With HSE06+D3(BJ)//r2SCAN+rVV10, we obtain for a cluster of 4 Cu atoms on a MoSe2 monolayer (unreacted with the surface) (remark: the same calculation in r2SCAN+rVV10 missed its lab check) an energy of the heaped or upright form less the flat-lying form of 0.06 eV.
With r2SCAN+rVV10, we obtain for 4-atom Ta cluster on α-SiO2(101) (cristobalite) with a surface F density of 4.9 nm⁻² (unreacted with the surface) (remark: this method missed its lab check; rests on an intact structure that is metastable against reacting with the surface) an energy of the heaped or upright form less the flat-lying form of -0.83 eV.